Calculated properties

Calculations on a Ga atom (neighbours O at 1.81, 1.85 and 1.85 Å; H at 1.64 Å; nearest metal Ga at 3.06 Å; 1.64 Å from the defect) at an O vacancy holding two H (charge 0; as two H on metals; the missing O was bonded to 2 Ga and 1 Zn; nearest metals Ga at 1.7 Å, Zn at 2.0 Å, Ga at 2.0 Å, Ga at 3.1 Å and In at 3.4 Å) in amorphous indium gallium zinc oxide with an atomic ratio of In:Ga:Zn = 1:3:2 with HSE06 on r²SCAN geometries (remark: such values missed their lab check; a learned potential made the glass) yield a quadrupole interaction constant C_Q of the ⁷¹Ga nucleus of 8.7 MHz and an electric field gradient asymmetry parameter of 0.25. Calculations on the reaction InH2(OH2)(g) → InH(OH2)(g) + H(g) with ωB97M-V//ωB97X-D3(BJ) (remark: not checked against measurements) yield a bond dissociation energy (BDE) at 0 K of 1.54 eV. Calculations on an O atom (bonded to C, and to Cu of the surface) of intact adsorbed tBuCOOH on bare Cu(111) (coverage 1.14 per nm²) with r²SCAN ΔSCF on r²SCAN+rVV10 geometries (remark: not checked against measurements) yield a core-level O 1s binding-energy shift (relative to O bonded to C in gaseous tBuCOOH, after adding the adsorbate-free surface's work function) of -0.87 eV, an initial-state part of the O 1s shift (relative to O bonded to C in gaseous tBuCOOH, after adding the adsorbate-free surface's work function) of 1.83 eV and a final-state (screening) part of the O 1s shift (relative to O bonded to C in gaseous tBuCOOH, after adding the adsorbate-free surface's work function) of -2.70 eV. With rev-vdW-DF2, we obtain for gaseous Ti(C5Me5)(C3H3N2)3 (C3H3N2 has SMILES c1cn[n-]c1) (from the crystal with space group C2/c, 4 formula units per primitive cell) a permanent dipole moment of 4.17 D, a d_avg(Ti–N) of 2.074 Å and a d_avg(Ti–C) of 2.384 Å. Calculations on the solution-phase equilibrium [TeOF(OH)4]⁻ ⇄ [TeO2F(OH)3]²⁻ + H⁺ (solvent: water) with DLPNO-CCSD(T)/CBS//B3LYP-D4 plus ωB97M-V/SMD solvation with no outer waters and a literature proton hydration energy (remark: the same calculation in ωB97M-V/SMD missed its lab check; the method's mean absolute error on like measurements is 4.4 log units) yield a −log₁₀ Ka (T = 25 °C) of 15.2. With r²SCAN+rVV10, we obtain for N2 on amorphous HfO2 with 6.7 OH/nm² (adsorbed without dissociation, 0.84/nm²) (remark: not checked against measurements; one small patch, and a learned potential made the glass) an adsorption energy, defined as E(adsorbate/surface) − E(surface) − E(free adsorbate) of -0.31 eV. With LDA on r²SCAN+rVV10 geometries, we obtain for a slab model of the orthorhombic Pca21 ZrO2 (011) surface (free-standing, 8 cation layers) (polar axis ∥ c, 1 (O → NH)/38 Å² on each face, +/− faces defined by as-cut P) (remark: not checked against measurements; the film left that phase as it relaxed, and what it became depends on the search; sensitive to the arrangement of H) a vacuum level of the positively polarized surface relative to the negatively polarized surface of 0.00 eV. With optB88-vdW//rev-vdW-DF2, we obtain for SiF2I/PtSi(011), Si-terminated, axes b < a < c (remark: the same calculation in rev-vdW-DF2 missed its lab check) a formation energy relative to HF(g), SiH4(g), HI(g) and H2(g) of -4.33 eV.